DFT results

Formula & Space group & System & Method & Remark & Result \\
\hline
monoclinic NbVSb4 & Cm, #8 & - & GAM & - & average DOS within approximately ±0.4 eV of the Fermi level 0.429 states/eV per atom \\
cubic MgLaCuZn & F-43m, #216 & (110) surface plane, 4.9 Å film & HISS & doubtful: it includes the strain energy of another functional's geometry & surface energy 0.93 J m⁻² \\
monoclinic Hf2SnS4Se2 & Cm, #8 & freestanding sheet, 2 layers & r2SCAN+D3(BJ) & - & cleavage energy 0.31 J m⁻² \\
Zr2Se3Te & Cm & sheet, 2 layers & r2SCAN+D3(BJ) & - & ionisation energy 5.29 eV \\